Calculated properties

With r2SCAN+rVV10 with HSE06 band edges, we obtain for the ZrH2 (101) [I4/mmm]/ScAl3N4 (010) [Cm] [wurtzite (11-20)] contact (remark: this method failed a lab check: a barrier's change between two metals on one substrate) an n-type barrier height of 2.27 eV and a p-type barrier height of 2.77 eV.
Calculations on ZnHf2N in P63/mmc, No. 194 with DFT-PBEsol yield an elastic shear modulus of 92 GPa and a Young modulus of 229 GPa.